Calculated properties

LiNdCo<sub>26</sub>Ni<sub>14</sub>InAl<sub>3</sub>B<sub>12</sub> in R3m | r2SCAN meta-GGA | enthalpy of formation -0.2 eV per atom
CdBe<sub>31</sub>Te<sub>32</sub> in P-43m | r2SCAN meta-GGA | enthalpy of formation -0.5 eV per atom
NdHfSbO<sub>6</sub> in P312 | HSE06 hybrid DFT | enthalpy of formation -2.8 eV per atom
Ra3GaN3 in Cmcm | r2SCAN meta-GGA | enthalpy of formation -0.4 eV per atom
Nb<sub>3</sub>MoN<sub>6</sub> in Pmc2<sub>1</sub> | r2SCAN meta-GGA | enthalpy of formation -1.0 eV per atom
Sc<sub>3</sub>Hf<sub>4</sub>TaN<sub>8</sub> in R-3m | r2SCAN meta-GGA | enthalpy of formation -2.0 eV per atom
Ba11Au12Bi12 in P6322 | r2SCAN meta-GGA | enthalpy of formation -0.9 eV per atom
ScPd2Zn in I4/mmm | r2SCAN meta-GGA | enthalpy of formation -0.8 eV per atom
BaAl<sub>2</sub>Si<sub>4</sub>S<sub>12</sub> in P4/mcc | r2SCAN+rVV10 | enthalpy of formation -1.1 eV per atom
SrLaPrCo<sub>2</sub>ThO<sub>8</sub> in Cm | HSE06 hybrid DFT | enthalpy of formation -2.9 eV per atom
Pt<sub>8</sub>PTe<sub>7</sub> in P-4m2 | r2SCAN meta-GGA | enthalpy of formation -0.3 eV per atom
Mg<sub>3</sub>CrN<sub>4</sub> in I-42m | r2SCAN+rVV10 | enthalpy of formation -0.9 eV per atom
HgNb2Mo6P4Se8 in P-6m2, no spin | r2SCAN+rVV10 | enthalpy of formation -0.7 eV per atom
TlCu<sub>31</sub>O<sub>48</sub> in R3 | r2SCAN+U | enthalpy of formation -0.5 eV per atom
RbLiO in Pnma | HSE06 hybrid DFT | enthalpy of formation -1.4 eV per atom
Ag<sub>15</sub>Ta<sub>14</sub>O<sub>42</sub> in P-1 | r2SCAN meta-GGA | enthalpy of formation -2.1 eV per atom
HgAu<sub>2</sub>SiTe<sub>4</sub> in I-42m | r2SCAN+rVV10 | enthalpy of formation 0.0 eV per atom
W<sub>5</sub>Re<sub>2</sub>O<sub>22</sub> in Cmc2<sub>1</sub> | r2SCAN+U+rVV10 | enthalpy of formation -2.0 eV per atom
Cs<sub>2</sub>Pd<sub>4</sub>Al<sub>3</sub>Ge<sub>2</sub> in P-3m1 | r2SCAN+rVV10 | enthalpy of formation -0.6 eV per atom
rhombohedral germanium monoselenide in R3m | r2SCAN+rVV10 | enthalpy of formation -0.2 eV per atom; vs measured: GeSe (Pnma): formation enthalpy = -50.3 kJ/mol (298.15 K, fluorine combustion calorimetry)
La<sub>3</sub>ZnGaSeS<sub>6</sub> in P6<sub>3</sub> | r2SCAN+rVV10 | enthalpy of formation -1.9 eV per atom
Ba<sub>5</sub>Hf<sub>4</sub>NbN<sub>10</sub> in P4/n | r2SCAN meta-GGA | enthalpy of formation -1.5 eV per atom
LaCu16Zn7AlGe7S32 in Cm | B3LYP | enthalpy of formation -0.7 eV per atom
La<sub>2</sub>NiRuGe<sub>2</sub> in P-4m2 | r2SCAN meta-GGA | enthalpy of formation -0.7 eV per atom